DFT results

monoclinic thallium silver mercury oxide (TlAgHgO₂) in C2/c, spin-paired calculation | r²SCAN+rVV10 | ΔH_f: -0.46 eV per atom
cubic lanthanum copper nickel oxide (LaCu₃Ni₄O₁₂) in Im3̄ | r2SCAN | ΔH_f: -1.29 eV per atom
rhombohedral yttrium copper telluride (YCu₃Te₃) in R3̄ | r2SCAN | ΔH_f: -0.61 eV per atom
orthorhombic cesium barium fluoride (CsBaF₃) in Cmcm | r2SCAN | ΔH_f: -3.57 eV per atom
hexagonal Mn₅Si₃ | r2SCAN | ΔH_f: -0.38 eV per atom [experimental value: formation enthalpy -200.9 kJ/mol, or -0.2603 eV/atom (298 K)]
monoclinic Bi₇O₆S₂F₅ in Cm | r²SCAN+rVV10 | ΔH_f: -1.69 eV per atom
monoclinic In₂Po₂Te in Cc | r²SCAN+rVV10 | ΔH_f: -0.32 eV per atom
trigonal barium strontium tantalum oxide (Ba₂Sr₂Ta₂O₉) in P321 | HSE06 | ΔH_f: -3.07 eV per atom
monoclinic neodymium iron osmium boride (Nd₂FeOs₃B₄) in C2, spin-paired calculation | PBE | ΔH_f: -0.39 eV per atom
RbAuS in Cmcm | HSE06 | ΔH_f: -0.83 eV per atom
Cs2CuInBr6 in I4/mmm | HSEsol | ΔH_f: -1.28 eV per atom
orthorhombic silver copper oxide (AgCuO₂) in Pmna | PBE | ΔH_f: -0.34 eV per atom
trigonal tantalum molybdenum carbide (TaMoC) in P3m1, spin-paired calculation | r2SCAN | ΔH_f: -0.41 eV per atom
monoclinic Cu₃Ba₄TeO₁₂ in C2/m | r2SCAN | ΔH_f: -1.78 eV per atom
rhombohedral lithium zirconium nitride (LiZr₂N₃) in R3̄m | r2SCAN | ΔH_f: -1.56 eV per atom
hexagonal molybdenum chromium boride (Mo₂CrB₆) in P6/mmm | r2SCAN | ΔH_f: -0.32 eV per atom